formula	space group	case	functional	remark	result
zinc-blende ZnS	-	vacancy on the Zn sublattice (V(Zn)), overall spin moment 0 μB when the defect charge is 0, 1 μB when it is -1	DD-r²SCAN	one charge is never the lowest (negative U)	(0/−) CTL above the VBM 1.05 eV; (0/−) CTL below the CBM 2.89 eV
HfZrO4	Pc	complex of a Sr atom occupying a Hf lattice site and a Ta atom occupying a Hf lattice site (Sr(Hf)–Ta(Hf)), atomically ordered alloy, global-minimum geometry for each charge state q	r²SCAN	the spin is unsure; the pair may not be bound; its two charges lie on unlike sites or axes; not checked against measurements	(2−/3−) CTL above the VBM 4.42 eV; dε(-2/-3)/dP, referenced to the VBM 15 meV/GPa; pressure dependence of the (-2/-3) level depth below E_C, d(E_C − E_T)/dP -2 meV/GPa
cassiterite (SnO2)	-	Sc atom occupying a Sn lattice site (Sc(Sn)), overall spin moment 1 μB when the defect charge is 0, 0 μB when it is -1	HSE	-	(0/−) CTL above the VBM 0.58 eV; (0/−) CTL below the CBM 2.28 eV
alpha-Al2O3	R-3c	complex of a Si atom occupying an Al lattice site and an interstitial H atom (Si(Al)–H(i)), spin state with total moment 1 μB for defect charge -1 and 0 μB for defect charge -2, metastable form of the defect at charge -1	HISS	it has rearranged away from the named sites; this method missed its lab check	(−/2−) CTL above the VBM 7.22 eV; (−/2−) CTL below the CBM 2.22 eV
zinc-blende CdTe	F-43m	Hf on Cd's site	HSE	spin-orbit coupling matters here, and is left out; less sure for a partly filled d or f shell	(2+/+) CTL above the VBM 1.18 eV; (2+/+) CTL below the CBM 0.40 eV
orthorhombic Si2CN4	Aea2	Ta atom occupying a C lattice site (Ta(C))	DD-RSH-CAM	spin-orbit coupling matters here, and is left out; less sure for a partly filled d or f shell; the carriers may be the host's own; a charge may not be stable; this method missed its lab check	(−/3−) CTL above the VBM 5.35 eV; (−/3−) CTL below the CBM 2.11 eV
rhombohedral BaTiO3	R3m	K on Ti's site	r²SCAN with HSE06 band edges	the host's gap is unsure; the carriers probably lie mostly on the host's atoms	(−/3−) CTL above the VBM 1.24 eV; (−/3−) CTL below the CBM 2.72 eV
cubic InAl3As4	P-43m	Co atom occupying an In lattice site (Co(In)), chemically ordered alloy	DD-RSH-CAM	not converged with the cell's size; less sure for a partly filled d or f shell; this method missed its lab check	(0/−) CTL above the VBM 0.08 eV; (0/−) CTL below the CBM 2.18 eV
BiSbTe3	P2/m	C on Te's site, an ordered alloy, on the 1a site with 4 Sb + 2 Bi neighbours at a mean 3.21 Å	HSE06 + a hydrogenic model with r²SCAN's band mass	an unsure finite-size correction; spin-orbit coupling matters here, and is left out; this method missed its lab check	(0/−) CTL above the VBM 0.00 eV; (0/−) CTL below the CBM 0.63 eV; (−/2−) CTL above the VBM 0.00 eV; (−/2−) CTL below the CBM 0.63 eV
rhombohedral perovskite LaAlO3	-	Cr atom occupying an Al lattice site (Cr(Al)), energetically preferred configuration in each charge state	HSE	not checked against measurements	(2+/+) CTL above the VBM 0.45 eV
zinc-blende GaP	F-43m	S on P's site next to interstitial H, in its lowest form at each charge	HSE	the pair may not be bound; not checked against measurements	(2+/0) CTL above the VBM 0.63 eV; dε(+2/0)/dP, referenced to the VBM -27 meV/GPa; pressure dependence of the (+2/0) level depth below E_C, d(E_C − E_T)/dP 8 meV/GPa
cubic Ga3AlP4	P-43m	vanadium atom occupying a Ga lattice site, chemically ordered alloy	HSE	less sure for a partly filled d or f shell; this method missed its lab check	(0/−) CTL above the VBM 1.68 eV; (0/−) CTL below the CBM 0.60 eV
MgZn3Se4	P-43m	interstitial Al, an ordered alloy	r²SCAN with HSE06 band edges	a lower state may be missing; the guest may have taken a host atom's site; an unsure finite-size correction; the host's gap may be too narrow	(3+/+) CTL above the VBM 1.43 eV; (3+/+) CTL below the CBM 1.21 eV
molybdite (MoO3)	-	interstitial Ar atom (Ar(i))	DD-RSH-CAM	a lower state may be missing; the carriers may be the host's own; a charge may not be stable; the guest may have taken a host atom's site; this method missed its lab check	(0/−) CTL above the VBM 3.69 eV; (0/−) CTL below the CBM 0.97 eV
monoclinic HfO2	-	complex of a N atom occupying an O lattice site and a Sc atom occupying a Hf lattice site (N(O)–Sc(Hf)), energetically preferred configuration in each charge state	r²SCAN	the spin is unsure; not checked against measurements	(2+/+) CTL above the VBM 0.73 eV; dε(+2/+1)/dP, referenced to the VBM 4 meV/GPa; pressure dependence of the (+2/+1) level depth below E_C, d(E_C − E_T)/dP 2 meV/GPa
Co_Pd point defect in a free-standing Cairo-pentagonal PdS2 monolayer	-	-	dielectric-dependent range-separated hybrid r²SCAN	a charge is only barely stable; such values missed their lab check	(+/0) CTL above the VBM 0.07 eV; (+/0) CTL below the CBM 2.69 eV; (+1/0) transition level referenced to vacuum -6.46 eV; (0/−) CTL above the VBM 2.65 eV; (0/−) CTL below the CBM 0.10 eV; (0/-1) transition level referenced to vacuum -3.88 eV
cubic InAl3P4	P-43m	interstitial Fe atom (Fe(i)), chemically ordered alloy	r²SCAN with HSE06 band edges	a lower state may be missing; less sure for a partly filled d or f shell; a charge may not be stable; an unsure finite-size correction; the host's gap may be too narrow	(3+/2+) CTL above the VBM 0.09 eV; (3+/2+) CTL below the CBM 2.31 eV
rhombohedral Bi2Se3	R-3m	Na atom occupying a Bi lattice site (Na(Bi))	DD-RSH-CAM + a hydrogenic model with r²SCAN's band mass	spin-orbit coupling matters here, and is left out; this method missed its lab check	(0/−) CTL above the VBM 0.00 eV; (0/−) CTL below the CBM 0.75 eV; (−/2−) CTL above the VBM 0.00 eV; (−/2−) CTL below the CBM 0.75 eV
zinc-blende SiGe	-	interstitial Cu atom (Cu(i)), ordered compound, not a random alloy, M_tot(q = +1) = 0 μB, M_tot(q = 0) = 1 μB	HSE	-	(+/0) CTL above the VBM 0.91 eV; (+/0) CTL below the CBM 0.18 eV
wurtzite GaN	P63mc	Ca on Ga's site next to a vacancy of Ga, net spin 1 μB at charge +1 and 0 μB at charge 0	DD-r²SCAN	the same atoms are lower as another defect	(+/0) CTL above the VBM 1.22 eV; (+/0) CTL below the CBM 2.47 eV
diamond cubic Si	-	complex of a Pt substitutional and a Sb substitutional (Pt(Si)–Sb(Si)), overall spin moment 1 μB when the defect charge is 0, 0 μB when it is -1	HISS	the spin is unsure; this method missed its lab check	(0/−) CTL above the VBM 1.12 eV; (0/−) CTL below the CBM 0.30 eV
free-standing puckered SnS ML with Se at one S site	-	-	rev-vdW-DF2	an unsure charge correction; its spin or shape changed in this method; such values missed their lab check	(0/2−) CTL above the VBM 2.03 eV; (0/2−) CTL below the CBM -0.52 eV; (0/-2) transition level referenced to vacuum -2.76 eV
additional manganese atom in the amorphous HfO2 matrix	-	averaged over the lowest-energy site in each cell	HSE06 on r²SCAN geometries	not checked against measurements; a learned potential made the glass; an electronic state is unsure; charge or spin leaves the guest in some cells	(2+/+) CTL above the VBM 4.12 eV
2H-AlN	-	complex of a Ca atom occupying an Al lattice site and a Mg atom occupying an Al lattice site (Ca(Al)–Mg(Al)), energetically preferred configuration in each charge state	r²SCAN	the spin is unsure; its two charges lie on unlike sites or axes; one charge would lose its carrier to a band; not checked against measurements	(+/0) CTL above the VBM -0.07 eV; dε(+1/0)/dP, referenced to the VBM -1 meV/GPa; pressure dependence of the (+1/0) level depth below E_C, d(E_C − E_T)/dP 43 meV/GPa